Simulation summary

* amorphous SiO2 with 4.1 F per nm², etch step (*O)SiF3 + ClF3(g) → *OClF2 + SiF4(g) (ClF3 breaking the last Si-O back bond; once the site has reacted with 1 HF), at the Si that starts bonded to F at 1.56, F at 1.57, F at 1.57 and O at 1.61 Å, whose 1.61 Å bond breaks, 1.45 nm² cell: r²SCAN+rVV10 (remark: one edge is a state of the slab's back; one patch of a glass that a learned potential made; one site of one small amorphous model; the surface is metastable, as it has a lower form) slab valence band maximum (VBM) including surface states, relative to vacuum, before reaction -8.87 eV, vacuum-referenced lowest unoccupied eigenvalue of the slab prior to the step -2.41 eV
* Si0.5Ge0.5(100)-(2×1), with one H on each dimer atom, etch step (*Ge)2(*GeH)Si(OH) + H2O(g) → (*Ge)(*GeH)Si(OH)2 + *GeH (H2O breaking the Si-Ge back bond), at the Si that starts bonded to O at 1.66, Ge at 2.39, Ge at 2.39 and Ge at 2.46 Å, whose 2.39 Å bond breaks, 1.22 nm² cell: r²SCAN+rVV10 (remark: its k-points omit Γ, so the gap may be too wide; one random arrangement of the alloy) slab valence band maximum (VBM) including surface states, relative to vacuum, before reaction -4.91 eV, vacuum-referenced lowest unoccupied eigenvalue of the slab prior to the step -3.27 eV
* β-Si3N4(10-10) slab capped with 4.5 NH2/nm² and 4.5 NH/nm², etch step (*N)3Si(NH2) + HF(g) → (*N)3SiF + NH3(g) (HF replacing NH2, with a neighbouring group of the surface as the proton's relay), 1.32 nm² cell: r²SCAN+rVV10 slab valence band maximum (VBM) including surface states, relative to vacuum, before reaction -4.84 eV, vacuum-referenced lowest unoccupied eigenvalue of the slab prior to the step -0.72 eV, slab HOMO energy vs. vacuum after reaction, with any gas-phase product removed -5.03 eV, E_LUMO of the reacted slab (E_vac = 0, any gas product removed) -0.74 eV
* Cl-passivated Si(100)-2×1 with each dimer atom bonded to one Cl, inhibitor layer of aniline (bound by aniline + Cl* → C6H6N* + HCl), 1.18 nm² cell, 0.8 molecules per nm²: r²SCAN+rVV10 (remark: this layer may not form) vacuum-aligned highest occupied level of the slab -5.53 eV, conduction band minimum of the slab relative to vacuum -4.42 eV
* initially bare wurtzite ZnO(10-10) after O → 2 Cl substitution of 0.7 O per nm², 1.34 nm² cell: HSE06//r²SCAN+rVV10 highest occupied energy level of the slab with respect to vacuum -7.05 eV, conduction band minimum of the slab relative to vacuum -4.48 eV
* bromine-passivated Ge(100)-2×1 surface with one bromine atom on each dimer atom, etch step (*Ge)2GeBr2 → the surface without it + GeBr2(g) (GeBr2 leaving; once the site has reacted with 1 Br2), 1.28 nm² cell: r²SCAN+rVV10 (remark: includes the strain of a crowded layer; its k-points omit Γ, so the gap may be too wide) slab valence band maximum (VBM) including surface states, relative to vacuum, before reaction -5.97 eV, vacuum-referenced lowest unoccupied eigenvalue of the slab prior to the step -4.90 eV, slab HOMO energy vs. vacuum after reaction, with any gas-phase product removed -6.14 eV, E_LUMO of the reacted slab (E_vac = 0, any gas product removed) -5.73 eV
* amorphous HfO2 with 6.7×10¹⁴ OH/cm², full inhibitor layer of tris(dimethylamino)(methyl)silane (bound by SiMe(NMe2)3 + H* → SiC5H15N2* + C2H7N), 1.19 nm² cell, 1.7 molecules per nm²: r²SCAN+rVV10 (remark: one patch of a glass that a learned potential made; this layer may not form) vacuum-aligned highest occupied level of the slab -5.00 eV, conduction band minimum of the slab relative to vacuum -0.86 eV
* 4H-SiC(000-1):H surface, reaction Al(CH3)3(g) + H* → Al(CH3)2* + CH4(g) (exchange with a surface group; the two bonds swap partners) at a surface C atom, 0.98 nm² cell: r²SCAN+rVV10 (remark: its k-points omit Γ, so the gap may be too wide) highest occupied orbital energy E_HOMO of the unreacted slab (vacuum level at zero) -4.18 eV, lowest unoccupied eigenvalue of the slab prior to the step (E_vac = 0) -0.94 eV, slab HOMO energy vs. vacuum after reaction (any gas-phase product removed) -4.41 eV
* bare bixbyite In2O3(111), etch step CF4(g) → CF3 (on 1 O) + F (on 2 In) (CF4 breaking its C-F bond), 1.78 nm² cell: r²SCAN+rVV10 slab valence band maximum (VBM) including surface states, relative to vacuum, before reaction -6.52 eV, vacuum-referenced lowest unoccupied eigenvalue of the slab prior to the step -5.13 eV, difference in outward supercell dipole between the transition state and the starting surface (TS minus surface) 0.04 e Å
* O/ML-MoS2 at 2.9 O per nm², 1.40 nm² cell: r²SCAN+rVV10 (remark: this coverage is unstable against its neighbours, or a lower structure was missed) highest occupied energy level of the slab with respect to vacuum -7.12 eV, conduction band minimum of the slab relative to vacuum -5.45 eV
* pristine amorphous Al2O3 surface, 1.11 nm² cell: r²SCAN+rVV10 (remark: one patch of a glass that a learned potential made) highest occupied energy level of the slab with respect to vacuum -7.20 eV, conduction band minimum of the slab relative to vacuum -2.87 eV
* LaF3(0001), 1.33 nm² cell: r²SCAN+rVV10 highest occupied energy level of the slab with respect to vacuum -8.97 eV, conduction band minimum of the slab relative to vacuum -2.04 eV
* clean C(100)-(2×1) surface of diamond, with symmetric dimers, after uptake of 11.9 F atoms/nm², 1.01 nm² cell: HSE06//r²SCAN+rVV10 (remark: r2SCAN+rVV10 missed its lab check on level shifts; r2SCAN+rVV10's magnetism here may be an artefact) highest occupied energy level of the slab with respect to vacuum -8.30 eV, conduction band minimum of the slab relative to vacuum -4.67 eV